Simulation summary

| formula | space group | case | theory | result |
|---|---|---|---|---|
| cubic GaAs | F4̄3m | interstitial O at the Ga core of the 30° Shockley partial, Burgers vector 1/6⟨112⟩, line along ⟨110⟩, glide plane (111), core structure: glide set, with its core atoms paired along the line, one defect per 16.0 Å of line | r2SCAN | distance from O to its nearest atom (in the bulk, charge 0) 1.75 Å; Löwdin charge of O (in the bulk, charge 0) -0.73 e; relaxation volume (in the bulk, charge 0) 13.2 Å³ |
| cubic BAs | F4̄3m | interstitial O at the B core of the 30° Shockley partial, Burgers vector 1/6⟨112⟩, line along ⟨110⟩, glide plane (111), core structure: glide set, with its core atoms paired along the line, one defect per 13.5 Å of line | r2SCAN | distance from O to its nearest atom (at the core, charge 0) 1.38 Å; Löwdin charge of O (at the core, charge 0) -0.44 e; distance of its best site from the core's centre (charge 0) 0.2 Å; excess Voronoi volume of its best site in the clean core (charge 0) 1.8 % |